Simulation summary

## initially bare TiN(100), then modified (N replaced by 2 O: 5.6 per nm²), recoil ejection of O from the surface, 11.93 eV primary knock-on atom O, 0.02 Å deeper than the outermost atom, 2 O–Ti bonds to the slab, directed along the normal toward vacuum, 0.71 nm² cell, 0 K, one simulation
r²SCAN molecular dynamics results
E_kin,⊥ of the O atom at 43.87 fs: 2.46 eV
E_kin,⊥ of the O atom at 53.8 fs: 1.96 eV
E_kin,⊥ of the O atom at 64.36 fs: 1.66 eV

## N on O's site in amorphous In-Zn oxide (In:Zn = 5:1), charge 0, with N bonded to Zn at 1.93 Å, In at 2.16 Å, In at 2.30 Å, Zn at 2.32 Å
r2SCAN meta-GGA results
remark: a learned potential made the glass
QTAIM charge of that N atom: -1.12 e

## AsH3 adsorbed on Ir(111), with a quarter layer of O in fcc hollows (2×2), coverage 0.98 per nm², intact
RPBE results
remark: not checked against measurements
adsorption energy, negative when adsorption is favourable: -0.89 eV

## gaseous Fe(C2Me2)(CO)3⁺, quartet, cation of: (2-butyne)tricarbonyliron
B2GP-PLYP-D3(BJ)//ωB97X-D3(BJ) results
remark: a ground state's spin is unsure
electronic energy of the S = 1/2 state relative to the S = 3/2 state: -0.02 eV

## hydroxyl-terminated α-Al2O3(0001) at a bridging OH coverage of 15.3 nm⁻², surface O atom (bonded to 2 Al, and to Zr of the adsorbate; accepting an H bond from O; level with the adsorbate-free surface's top heavy atom) beside the adsorbed product of the step O-H* + Zr(NMe2)4 → O-Zr(NMe2)3* + HNMe2, coverage 0.73 × 10¹⁴ cm⁻²
r²SCAN ΔSCF on r²SCAN+rVV10 geometries results
remark: its lab check passed, but had no case like this; the product may have lower forms
O 1s core-electron binding energy (CEBE) from the adsorbate-free substrate's vacuum level on a scale anchored to one measured line: 533.51 eV
O 1s core-level shift with respect to the substrate line: -0.73 eV
O 1s core-level shift excluding final-state screening, relative to the same line of the substrate: -0.47 eV
O 1s core-level shift from the substrate line (final-state part only): -0.26 eV

## amorphous SiO2 capped with amorphous Al2O3, O atom (bonded to 4 Al at 1.75 to 2.28 Å; 2.1 Å from the defect's centre; 5.5 Å into the amorphous Al2O3 from the interface) at an O vacancy (charge +2; 4.4 Å into the amorphous Al2O3 from the interface) in a stack
PBEsol ΔSCF on HSE06 geometries results
remark: atoms' shifts narrowly missed their lab check; one small model of the interface; includes a wider rearrangement of the stack
screening contribution to the O 1s binding-energy shift with respect to the average inside the a-Al2O3 without the defect: -0.36 eV

## V_O–S complex near the a-Al2O3/a-InGaZnO4 interface, 0.4 Å from interface 2 on the amorphous Al2O3 side
HISS results
remark: one site in one model; a metastable level in HSE06; a nearby site is lower; a lower state of another sort isn't counted; includes a wider rearrangement of the stack; the same calculation in HSE06 missed its lab check
(+1/0) charge transition level above the VBM of amorphous InGaZnO4: 1.60 eV

## reaction SiF4(g) + Si2H6(g) → SiH3SiF3(g) + SiH3F(g)
PW6B95-D3(BJ)//ωB97X-D3(BJ) results
remark: not checked against measurements
activation enthalpy at 298 K relative to the separated reactants on the singlet surface: 218.0 kJ/mol